Calculated properties

Q: What does GGA-PBEsol give for AlB2PAs2 (Imm2)?
A: The hole effective mass (harmonic mean over directions) is 0.261 m₀, the VRH shear modulus G is 82.57 GPa, the isotropic Young's modulus in the Voigt–Reuss–Hill (VRH) scheme is 200.2 GPa, the ν_H is 0.212 and the calculated Vickers hardness (empirical relation) is 12.47 GPa.

Task: estimate the rMS-RPBEl result for an ultrathin sheet of rhombohedral Mg2SeI2 (R-3m) (2-layer-thick film).
Answer: hole effective mass (harmonic mean over directions) 0.537 m₀